Task: estimate the hybrid DFT (HSE06) result for Ge on Zr's site next to Sr on Zr's site in monoclinic ZrO2 (P21/c) (charge -1, spin 1/2, about C1 symmetry, nucleus: Zr with 7 O at 2.07 to 2.21 Å, 2.16 Å from the atom with the most spin) (remark: this charge is never the stable one; the isotropic part is numerically unsure by about 3 MHz; the isotropic part lacks core polarization).
Answer: ⁹¹Zr principal hyperfine coupling constant of smallest magnitude 5.57 MHz, intermediate-magnitude principal value of the ⁹¹Zr hyperfine tensor 5.93 MHz and zirconium-91 principal hyperfine coupling (largest in magnitude) 6.67 MHz